[PBEsol] Sc6In2N (space group Fm-3m), (111) plane strained biaxially by +1.5%: density of states within about 0.2 eV of the Fermi energy = 0.903 states/eV per atom, strain-induced change in total energy = 4.963 meV/atom, average in-plane stress (tensile positive) = 2.683 GPa
[HSE06] HfZrSn2Se2Te6 (space group Pm): computed bandgap = 0.00 eV
[r2SCAN] SiC (space group P-4m2), +1% biaxial strain in the (001) plane, other dimensions held: mean nearest-neighbour (NN) spacing = 1.812 Å, minimum first-shell distance around C = 1.724 Å, maximum distance from C to its first-shell neighbors = 1.871 Å
[PBEsol] TaW4Mo5 (space group P4/mmm) (remark: doubtful: the k-mesh, or the interpolation on it, may be too coarse): density of states within about 0.2 eV of the Fermi energy = 0.607 states/eV per atom
[r2SCAN] CuTlSe2 (space group P-4m2): bulk elastic modulus = 53 GPa
[PET-MAD-S 1.6+D3(BJ) (machine-learned potential)] AlIn3Se4 (space group Cm), P1 order with 0% unlike pairs: mean atomic volume = 28.2 Å³/atom
[PET-OMat-S (machine-learned potential)] MgCd2HgSTe3 (space group Pm) (remark: without LO-TO splitting): maximum zone-center phonon frequency (no LO-TO splitting) = 300 cm⁻¹
[r2SCAN] HfNiAl (space group P-62m), -2.4% [1-100] uniaxial strain: average strain perpendicular to the loading direction = 1.090 %